[PET-MAD-S 1.6 (machine-learned potential)] LiNbO3 (P21/c), +3% [010] uniaxial strain, lateral dimensions fixed: energy relative to the unstrained structure = 5.016 meV/atom, uniaxial stress σ (positive in tension) = 4.404 GPa
[PET-MAD-S 1.6 (machine-learned potential)] W2MoN3 (P3m1), under biaxial strain of +1% in the (0001) plane: energy relative to the unstrained structure = 1.909 meV/atom, mean in-plane stress σ∥ (positive = tensile) = 2.747 GPa
[MACE-MPA-0 (machine-learned potential)] SrCaRu2O6 (I-42m), +3% equibiaxial strain in (100), other strain components zero: energy relative to the unstrained structure = 24.14 meV/atom, mean in-plane stress σ∥ (positive = tensile) = 9.868 GPa
[DFT-LDA] HfTiO4 (P21212), +4.5% shear deformation between [100] and [010]: energy relative to the unstrained structure = 7.846 meV/atom, shear stress component = 5.148 GPa